r2SCAN+rVV10 shifted to the HSE06 gap gives CdZnTe2 (Cm) a b-axis refractive index at 589 nm of 2.99, an index of refraction at 589 nm for light polarized 18° from the c-axis of 3.02 and a n(589 nm) at 46° from the a axis of 3.06.
r2SCAN+rVV10 shifted to the HSE06 gap gives Ba2AlGeP (P2_1/m, No. 11) a b-axis refractive index at 589 nm of 3.63, an index of refraction at 589 nm for light polarized 4° from the c-axis of 3.21 and an index of refraction at 589 nm approximately perpendicular to the bc-plane of 3.47.
r2SCAN+rVV10 shifted to the HSE06 gap gives RbLaSiTe4 (P2_1/m, No. 11) an index of refraction at 589 nm for light polarized 30° from the c-axis of 2.73, a n(589 nm) at 12° from the a axis of 3.01 and a b-axis refractive index at 589 nm of 3.10.
r2SCAN shifted to the HSE06 gap gives double perovskite Pb2MgTeO6 (R-3, No. 148) an ordinary index n_o at 589 nm (E ⊥ c) of 2.27 and a refractive index n in the crystallographic c direction at λ = 589 nm of 2.28.
r2SCAN+rVV10 shifted to the HSE06 gap gives C18H22I2N2O7 (C2, No. 5) a n(589 nm) at 22° from the a axis of 1.73, a b-axis refractive index at 589 nm of 1.81 and an index of refraction at 589 nm for light polarized 23° from the c-axis of 1.85.
r2SCAN shifted to the HSE06 gap gives NaOCN (R3m, No. 160) an ordinary index n_o at 589 nm (E ⊥ c) of 1.40 and a refractive index n in the crystallographic c direction at λ = 589 nm of 1.85. Experiment gives it a refractive index of 1.389 (F5_1 type, at 589 nm, in the basal plane) and a refractive index of 1.627 (F5_1 type, at 589 nm, along c).
r2SCAN+rVV10 shifted to the HSE06 gap predicts that SrAg2ZrCl8 (P-1, No. 2) has a principal refractive index at 589 nm (16° from b) of 1.88, an index of refraction at 589 nm for light polarized 19° from the c-axis of 1.94 and a n(589 nm) at 27° from the a axis of 1.98.
r2SCAN shifted to the HSE06 gap predicts that Hf2CoIrSb2 (Pm, No. 6) has a b-axis refractive index at 589 nm of 4.81, an index of refraction at 589 nm for light polarized 4° from the c-axis of 4.81 and an index of refraction at 589 nm approximately perpendicular to the bc-plane of 4.83.
r2SCAN shifted to the HSE06 gap predicts that Ca2SiS4 (Pnma, No. 62) has an index of refraction for a-polarized light (589 nm) of 2.10, a b-axis refractive index at 589 nm of 2.10 and a refractive index n in the crystallographic c direction at λ = 589 nm of 2.13.
r2SCAN shifted to the HSE06 gap predicts that LaSnSbO6 (P312, No. 149) has an ordinary index n_o at 589 nm (E ⊥ c) of 1.91 and a refractive index n in the crystallographic c direction at λ = 589 nm of 1.88.
r2SCAN+rVV10 shifted to the HSE06 gap gives GdHIBr (P6_3mc, No. 186) an ordinary index n_o at 589 nm (E ⊥ c) of 2.22 and a refractive index n in the crystallographic c direction at λ = 589 nm of 2.17.
r2SCAN+rVV10 shifted to the HSE06 gap gives Tl2ZnSnS4 (I-42m, No. 121) an ordinary index n_o at 589 nm (E ⊥ c) of 2.94 and a refractive index n in the crystallographic c direction at λ = 589 nm of 3.15.